r2SCAN predicts that an O vacancy holding one H in amorphous In-Zn oxide (In:Zn = 5:1) (q = +1, H–In = 1.91 and 2.16 Å, nearest O at 2.82 Å from H) (remark: a learned potential made the glass; this method's wavenumbers just missed their lab check) has an ω_max of H (harmonic) of 1214 cm-1 and a Bader atomic charge of H of -0.47 e.
r2SCAN predicts that interstitial H in amorphous In-Ga-Zn oxide (In:Ga:Zn = 10:1:1) (charge -1, with H bonded to Zn at 1.82 Å, In at 1.97 Å, In at 2.11 Å, and 2.44 Å from the nearest O) (remark: a learned potential made the glass; this method's wavenumbers just missed their lab check) has an ω_max of H (harmonic) of 1395 cm-1 and a Bader atomic charge of H of -0.50 e.
r2SCAN predicts that a-Ga2O3:H_i (q = -1, H–Ga = 1.60 and 2.05 Å, nearest O at 2.58 Å from H) (remark: a learned potential made the glass; this method's wavenumbers just missed their lab check) has an ω_max of H (harmonic) of 1769 cm-1 and a Bader atomic charge of H of -0.43 e.
r2SCAN gives an O vacancy holding one H in amorphous In-Sn oxide (In:Sn = 9:1) (q = +1, d(H–Sn) = 1.81 Å, d(H–In) = 2.25 Å, d_min(H···O) = 2.54 Å) (remark: a learned potential made the glass; this method's wavenumbers just missed their lab check) an ω_max of H (harmonic) of 1485 cm-1 and a Bader atomic charge of H of -0.44 e.
r2SCAN predicts that an O vacancy holding one H in amorphous InGaZnO4 (cooled at 270 K/ps) (charge -1, with H bonded to Zn at 1.66 Å, In at 1.93 Å, and 2.39 Å from the nearest O) (remark: a learned potential made the glass; this method's wavenumbers just missed their lab check) has an ω_max of H (harmonic) of 1398 cm-1 and a Bader atomic charge of H of -0.44 e.
r2SCAN predicts that a-Sn-Zn-O (Sn:Zn = 1:1) containing an H_i defect (q = -1, H–Zn = 1.67 and 1.80 Å, nearest O at 2.46 Å from H) (remark: a learned potential made the glass; this method's wavenumbers just missed their lab check) has an ω_max of H (harmonic) of 1502 cm-1 and a Bader atomic charge of H of -0.45 e.
r2SCAN gives interstitial H in amorphous In-Ga-Zn oxide (In:Ga:Zn = 4:1:1) (charge -1, with H bonded to In at 1.81 Å, In at 2.02 Å, In at 2.41 Å, and 2.42 Å from the nearest O) (remark: a learned potential made the glass; this method's wavenumbers just missed their lab check) an ω_max of H (harmonic) of 1631 cm-1 and a Bader atomic charge of H of -0.45 e.
r2SCAN gives H interstitial in amorphous In-Ga-Zn-O (In:Ga:Zn = 3:2:1) (q = -1, d(H–In) = 1.73 Å, d_min(H···O) = 2.56 Å) (remark: a learned potential made the glass; this method's wavenumbers just missed their lab check) an ω_max of H (harmonic) of 1744 cm-1 and a Bader atomic charge of H of -0.34 e.
r2SCAN predicts that an O vacancy holding one H in amorphous In-Ga oxide (In:Ga = 2:1) (charge -1, with H bonded to Ga at 1.74 Å, In at 1.90 Å, and 2.63 Å from the nearest O) (remark: a learned potential made the glass; this method's wavenumbers just missed their lab check) has an ω_max of H (harmonic) of 1474 cm-1 and a Bader atomic charge of H of -0.49 e.
r2SCAN gives one H atom captured in an O vacancy in a-InGaZnO_x (In:Ga:Zn = 1:3:6) (q = -1, H–Zn = 1.62 and 1.67 Å, nearest O at 2.63 Å from H) (remark: a learned potential made the glass; this method's wavenumbers just missed their lab check) an ω_max of H (harmonic) of 1687 cm-1 and a Bader atomic charge of H of -0.43 e.
r2SCAN gives an O vacancy holding one H in amorphous In-Zn oxide (In:Zn = 1:2) (charge state -1, H–Zn bonds 1.72 and 1.98 Å, H–In bond 2.06 Å, shortest H–O distance 2.67 Å) (remark: a learned potential made the glass; this method's wavenumbers just missed their lab check) an ω_max of H (harmonic) of 1232 cm-1 and a Bader atomic charge of H of -0.46 e.
r2SCAN gives H interstitial in amorphous In-Ga-Zn-O (In:Ga:Zn = 1:1:4) (charge state -1, H–In bonds 1.83 and 2.06 Å, H–Zn bond 2.16 Å, shortest H–O distance 2.34 Å) (remark: a learned potential made the glass; this method's wavenumbers just missed their lab check) an ω_max of H (harmonic) of 1494 cm-1 and a Bader atomic charge of H of -0.46 e.
r2SCAN gives one H atom captured in an O vacancy in a-InSnZnO_x (In:Sn:Zn = 1:1:1) (q = +1, d(H–Sn) = 1.84 Å, d(H–In) = 2.06 Å, d_min(H···O) = 2.70 Å) (remark: a learned potential made the glass; this method's wavenumbers just missed their lab check) an ω_max of H (harmonic) of 1510 cm-1 and a Bader atomic charge of H of -0.47 e.
r2SCAN predicts that a-In-Ga-O (In:Ga = 1:2) containing an H_i defect (q = -1, d(H–In) = 1.81 Å, d(H–Ga) = 1.89 Å, d_min(H···O) = 2.46 Å) (remark: a learned potential made the glass; this method's wavenumbers just missed their lab check) has an ω_max of H (harmonic) of 1578 cm-1 and a Bader atomic charge of H of -0.48 e.
r2SCAN gives one H atom captured in an O vacancy in a-InGaZnO_x (In:Ga:Zn = 2:1:1) (charge state +1, H–Zn bond 1.74 Å, H–In bonds 1.94 and 2.41 Å, shortest H–O distance 2.76 Å) (remark: a learned potential made the glass; this method's wavenumbers just missed their lab check) an ω_max of H (harmonic) of 1305 cm-1 and a Bader atomic charge of H of -0.49 e.
r2SCAN predicts that a-Ga-Zn-O (Ga:Zn = 1:5) containing an H_i defect (q = -1, H–Zn = 1.69 and 2.01 Å, nearest O at 2.61 Å from H) (remark: a learned potential made the glass; this method's wavenumbers just missed their lab check) has an ω_max of H (harmonic) of 1312 cm-1 and a Bader atomic charge of H of -0.48 e.
r2SCAN gives an O vacancy holding one H in amorphous In-Ga oxide (In:Ga = 1:1) (charge -1, with H bonded to Ga at 1.69 Å, In at 2.03 Å, and 2.53 Å from the nearest O) (remark: a learned potential made the glass; this method's wavenumbers just missed their lab check) an ω_max of H (harmonic) of 1584 cm-1 and a Bader atomic charge of H of -0.49 e.
r2SCAN predicts that interstitial H in amorphous Ga-Zn oxide (Ga:Zn = 2:1) (charge -1, with H bonded to Zn at 1.59 Å, Zn at 1.73 Å, and 2.81 Å from the nearest O) (remark: a learned potential made the glass; this method's wavenumbers just missed their lab check) has an ω_max of H (harmonic) of 1683 cm-1 and a Bader atomic charge of H of -0.39 e.
r2SCAN predicts that an O vacancy holding one H in amorphous In-Ga-Zn oxide (In:Ga:Zn = 5:1:6) (charge +1, with H bonded to Zn at 1.81 Å, In at 1.93 Å, and 2.76 Å from the nearest O) (remark: a learned potential made the glass; this method's wavenumbers just missed their lab check) has an ω_max of H (harmonic) of 1356 cm-1 and a Bader atomic charge of H of -0.46 e.
r2SCAN predicts that H interstitial in amorphous In-Ga-Sn-O (In:Ga:Sn = 4:1:1) (charge state -1, H–Ga bond 1.76 Å, H–In bonds 1.87 and 2.28 Å, shortest H–O distance 2.34 Å) (remark: a learned potential made the glass; this method's wavenumbers just missed their lab check) has an ω_max of H (harmonic) of 1717 cm-1 and a Bader atomic charge of H of -0.49 e.
r2SCAN gives an O vacancy holding one H in amorphous In-Zn oxide (In:Zn = 1:3) (q = +1, d(H–Zn) = 1.75 Å, d(H–In) = 1.93 Å, d_min(H···O) = 2.72 Å) (remark: a learned potential made the glass; this method's wavenumbers just missed their lab check) an ω_max of H (harmonic) of 1321 cm-1 and a Bader atomic charge of H of -0.46 e.
r2SCAN gives H interstitial in amorphous In-Ga-Zn-O (In:Ga:Zn = 2:2:1) (q = -1, H–In = 1.86 and 2.00 Å, nearest O at 2.58 Å from H) (remark: a learned potential made the glass; this method's wavenumbers just missed their lab check) an ω_max of H (harmonic) of 1542 cm-1 and a Bader atomic charge of H of -0.48 e.
r2SCAN predicts that interstitial H in amorphous In2O3 (charge -1, with H bonded to In at 1.72 Å, and 2.53 Å from the nearest O) (remark: a learned potential made the glass; this method's wavenumbers just missed their lab check) has an ω_max of H (harmonic) of 1735 cm-1 and a Bader atomic charge of H of -0.32 e.
r2SCAN predicts that an O vacancy holding one H in amorphous In-Ga oxide (In:Ga = 3:1) (q = -1, H–In = 1.85 and 1.97 Å, nearest O at 2.83 Å from H) (remark: a learned potential made the glass; this method's wavenumbers just missed their lab check) has an ω_max of H (harmonic) of 1505 cm-1 and a Bader atomic charge of H of -0.47 e.
r2SCAN gives H interstitial in amorphous In-Ga-Zn-O (In:Ga:Zn = 2:1:3) (q = -1, H–Zn = 1.68 and 1.86 Å, nearest O at 2.66 Å from H) (remark: a learned potential made the glass; this method's wavenumbers just missed their lab check) an ω_max of H (harmonic) of 1371 cm-1 and a Bader atomic charge of H of -0.44 e.
r2SCAN gives one H atom captured in an O vacancy in a-InGaZnO_x (In:Ga:Zn = 1:2:1) (q = -1, d(H–Zn) = 1.66 Å, d(H–In) = 1.81 Å, d_min(H···O) = 2.44 Å) (remark: a learned potential made the glass; this method's wavenumbers just missed their lab check) an ω_max of H (harmonic) of 1763 cm-1 and a Bader atomic charge of H of -0.41 e.
r2SCAN predicts that one H atom captured in an O vacancy in a-InGaZnO_x (In:Ga:Zn = 3:1:2) (charge state +1, H–Zn bond 1.78 Å, H–In bonds 1.96 and 2.10 Å, shortest H–O distance 2.61 Å) (remark: a learned potential made the glass; this method's wavenumbers just missed their lab check) has an ω_max of H (harmonic) of 1317 cm-1 and a Bader atomic charge of H of -0.47 e.
r2SCAN gives one H atom captured in an O vacancy in a-InGaZnO_x (In:Ga:Zn = 2:1:2) (q = +1, d(H–Ga) = 1.54 Å, d_min(H···O) = 2.49 Å) (remark: a learned potential made the glass; this method's wavenumbers just missed their lab check) an ω_max of H (harmonic) of 1991 cm-1 and a Bader atomic charge of H of -0.40 e.
r2SCAN gives an O vacancy holding one H in amorphous In-Ga-Zn oxide (In:Ga:Zn = 1:1:2) (charge -1, with H bonded to Zn at 1.72 Å, In at 2.02 Å, and 2.49 Å from the nearest O) (remark: a learned potential made the glass; this method's wavenumbers just missed their lab check) an ω_max of H (harmonic) of 1299 cm-1 and a Bader atomic charge of H of -0.46 e.
r2SCAN gives a-In-Zn-O (In:Zn = 1:5) containing an H_i defect (q = -1, H–Zn = 1.58 and 1.90 Å, nearest O at 2.49 Å from H) (remark: a learned potential made the glass; this method's wavenumbers just missed their lab check) an ω_max of H (harmonic) of 1729 cm-1 and a Bader atomic charge of H of -0.44 e.
r2SCAN predicts that interstitial H in amorphous In-Zn oxide (In:Zn = 2:1) (charge -1, with H bonded to In at 1.81 Å, In at 1.91 Å, and 2.62 Å from the nearest O) (remark: a learned potential made the glass; this method's wavenumbers just missed their lab check) has an ω_max of H (harmonic) of 1630 cm-1 and a Bader atomic charge of H of -0.43 e.
r2SCAN predicts that an O vacancy holding one H in amorphous Ga-Zn oxide (Ga:Zn = 5:1) (q = +1, H–Ga = 1.70 and 1.74 Å, nearest O at 2.65 Å from H) (remark: a learned potential made the glass; this method's wavenumbers just missed their lab check) has an ω_max of H (harmonic) of 1571 cm-1 and a Bader atomic charge of H of -0.49 e.